Computed values

Crystal	Space group	Theory	Result
Sr$_{2}$WO$_{5}$	C2/c, #15	DFT-r2SCAN	occupation n_5d per W atom 3.0; VBM-referenced center of mass of the occupied W 5d partial DOS -4.11 eV; occupation n_2p per O atom 5.0; VBM-referenced center of mass of the occupied O 2p partial DOS -2.07 eV
VCrInC	P$\bar{3}$m1, #164	DFT-r2SCAN	occupation n_3d per V atom 3.9; occupied V 3d band centre relative to E$_{F}$ -2.46 eV; occupation n_3d per Cr atom 4.9; occupied Cr 3d band centre relative to E$_{F}$ -2.52 eV; occupation n_5s per In atom 1.1; occupied In 5s band centre relative to E$_{F}$ -5.95 eV
Ag$_{2}$MnAlTe$_{4}$	I$\bar{4}$, #82	r2SCAN+rVV10	occupation n_4d per Ag atom 9.9; occupied Ag 4d band centre relative to E$_{F}$ -3.92 eV; occupation n_3d per Mn atom 5.4; occupied Mn 3d band centre relative to E$_{F}$ -3.16 eV; occupation n_3p per Al atom 1.8; occupation n_5s per Te atom 1.8
LaY$_{2}$Fe	Pnma, #62	DFT-r2SCAN	occupation n_3d per Fe atom 6.8; occupied Fe 3d band centre relative to E$_{F}$ -1.91 eV
LaNi$_{6}$Ga$_{4}$	P$\bar{6}$m2, #187	DFT-r2SCAN	occupation n_4s per Ga atom 1.2; occupied Ga 4s band centre relative to E$_{F}$ -6.99 eV; occupation n_4p per Ga atom 2.4; occupied Ga 4p band centre relative to E$_{F}$ -3.56 eV
KTbP4O12	P21	DFT-r2SCAN	occupation n_3p per K atom 6.0; VBM-referenced center of mass of the occupied K 3p partial DOS -10.77 eV; occupation n_5d per Tb atom 1.1; VBM-referenced center of mass of the occupied Tb 5d partial DOS -3.73 eV; occupation n_3p per P atom 1.1; VBM-referenced center of mass of the occupied P 3p partial DOS -5.73 eV
Ca4SbNSe	Cmcm	r2SCAN+rVV10	occupation n_4p per Se atom 5.4; VBM-referenced center of mass of the occupied Se 4p partial DOS -3.16 eV
CaY$_{2}$Se$_{4}$	Pnma, #62	r2SCAN+rVV10	occupation n_4d per Y atom 1.8; occupation n_4p per Se atom 4.9; VBM-referenced center of mass of the occupied Se 4p partial DOS -2.03 eV
Ba$_{6}$N$_{3}$H$_{2}$I	P$\bar{3}$m1, #164	r2SCAN+rVV10	occupation n_5p per I atom 5.7; VBM-referenced center of mass of the occupied I 5p partial DOS -3.17 eV
C$_{34}$H$_{32}$CoN$_{6}$O$_{6}$	P$\bar{1}$, #2	r2SCAN+rVV10	occupation n_2p per N atom 3.1; VBM-referenced center of mass of the occupied N 2p partial DOS -5.11 eV; occupation n_1s per H atom 0.6; VBM-referenced center of mass of the occupied H 1s partial DOS -7.01 eV; occupation n_3d per Co atom 7.2; VBM-referenced center of mass of the occupied Co 3d partial DOS -1.78 eV
rhombohedral strontium cerium plutonium nitride Sr4Ce3PuN8	No. 166	DFT-r2SCAN	occupation n_5d per Ce atom 1.7; VBM-referenced center of mass of the occupied Ce 5d partial DOS -2.30 eV; occupation n_4f per Ce atom 0.9; VBM-referenced center of mass of the occupied Ce 4f partial DOS -1.32 eV; occupation n_6d per Pu atom 1.7; VBM-referenced center of mass of the occupied Pu 6d partial DOS -2.36 eV
La$_{2}$Pt$_{2}$Al	C2/c, #15	DFT-r2SCAN	occupation n_5d per La atom 2.1; occupied La 5d band centre relative to E$_{F}$ -2.59 eV; occupation n_4f per La atom 0.2; occupied La 4f band centre relative to E$_{F}$ -2.29 eV; occupation n_5d per Pt atom 8.9; occupied Pt 5d band centre relative to E$_{F}$ -3.74 eV
ZrIrPdSn	F$\bar{4}$3m, #216	DFT-r2SCAN	occupation n_5s per Sn atom 1.3; occupied Sn 5s band centre relative to E$_{F}$ -8.69 eV; occupation n_5p per Sn atom 2.9; occupied Sn 5p band centre relative to E$_{F}$ -4.14 eV
Ti$_{6}$Ir$_{7}$Al$_{16}$	Fm$\bar{3}$m, #225	DFT-r2SCAN	occupation n_3d per Ti atom 2.9; occupied Ti 3d band centre relative to E$_{F}$ -1.19 eV; occupation n_5d per Ir atom 8.2; occupied Ir 5d band centre relative to E$_{F}$ -3.33 eV; occupation n_3p per Al atom 2.2; occupied Al 3p band centre relative to E$_{F}$ -3.82 eV
Zr$_{5}$NbRh$_{4}$	P4/mmm, #123	DFT-r2SCAN	occupation n_4d per Zr atom 2.9; occupied Zr 4d band centre relative to E$_{F}$ -2.61 eV; occupation n_4d per Nb atom 4.4; occupied Nb 4d band centre relative to E$_{F}$ -1.47 eV; occupation n_4d per Rh atom 8.3; occupied Rh 4d band centre relative to E$_{F}$ -3.20 eV
Tb$_{4}$Co$_{3}$Ga$_{16}$	P4/mmm, #123	DFT-r2SCAN	occupation n_5d per Tb atom 2.5; occupied Tb 5d band centre relative to E$_{F}$ -2.92 eV; occupation n_3d per Co atom 8.0; occupied Co 3d band centre relative to E$_{F}$ -1.70 eV; occupation n_4s per Ga atom 1.1; occupied Ga 4s band centre relative to E$_{F}$ -6.54 eV
Bi$_{4}$V$_{2}$O$_{11}$	Cm, #8	DFT-r2SCAN	occupation n_6s per Bi atom 1.8; VBM-referenced center of mass of the occupied Bi 6s partial DOS -8.06 eV; occupation n_6p per Bi atom 1.3; VBM-referenced center of mass of the occupied Bi 6p partial DOS -3.42 eV; occupation n_3d per V atom 2.9; VBM-referenced center of mass of the occupied V 3d partial DOS -3.61 eV
GaTiSe$_{3}$	P2$_{1}$/m, #11	r2SCAN+rVV10	occupation n_4s per Ga atom 1.1; occupied Ga 4s band centre relative to E$_{F}$ -7.99 eV; occupation n_4p per Ga atom 1.7; occupation n_3d per Ti atom 2.7; occupied Ti 3d band centre relative to E$_{F}$ -2.37 eV; occupation n_4p per Se atom 4.5
Th$_{2}$N$_{2}$Te	I4/mmm, #139	DFT-r2SCAN	occupation n_6d per Th atom 1.9; VBM-referenced center of mass of the occupied Th 6d partial DOS -3.08 eV; occupation n_5f per Th atom 0.7; VBM-referenced center of mass of the occupied Th 5f partial DOS -1.72 eV; occupation n_2p per N atom 3.8; VBM-referenced center of mass of the occupied N 2p partial DOS -2.23 eV
Ti$_{4}$CN$_{3}$	R$\bar{3}$m, #166	DFT-r2SCAN	occupation n_3d per Ti atom 2.5; occupied Ti 3d band centre relative to E$_{F}$ -4.01 eV; occupation n_2p per C atom 3.4; occupied C 2p band centre relative to E$_{F}$ -3.79 eV; occupation n_2p per N atom 4.2; occupied N 2p band centre relative to E$_{F}$ -5.37 eV
HfZrAu	P4/mmm, #123	DFT-r2SCAN	occupation n_5d per Hf atom 3.0; occupied Hf 5d band centre relative to E$_{F}$ -1.91 eV; occupation n_4d per Zr atom 3.1; occupied Zr 4d band centre relative to E$_{F}$ -1.77 eV; occupation n_5d per Au atom 9.5; occupied Au 5d band centre relative to E$_{F}$ -5.34 eV
cerium fluorocarbonate	P$\bar{6}$2c, #190	r2SCAN+U	occupation n_2p per O atom 4.7; VBM-referenced center of mass of the occupied O 2p partial DOS -5.07 eV; occupation n_2p per F atom 5.5; VBM-referenced center of mass of the occupied F 2p partial DOS -5.77 eV
ScInSn	Cmcm, #63	DFT-r2SCAN	occupation n_3d per Sc atom 1.9; occupied Sc 3d band centre relative to E$_{F}$ -1.59 eV; occupation n_5s per In atom 1.2; occupied In 5s band centre relative to E$_{F}$ -5.35 eV; occupation n_5p per In atom 2.1; occupied In 5p band centre relative to E$_{F}$ -3.24 eV
TaNbVW	Pmmm, #47	DFT-r2SCAN	occupation n_5d per W atom 5.0; occupied W 5d band centre relative to E$_{F}$ -2.09 eV